First-principles data

Formula & Symmetry & System & Theory & Surface formation energy [J/m2] \\
\hline
orthorhombic Ta$_{3}$CN$_{2}$(010) & Amm2 & film 13.8 angstroms in thickness & PET-MAD-S 1.6 (machine-learned potential) & 3.07 \\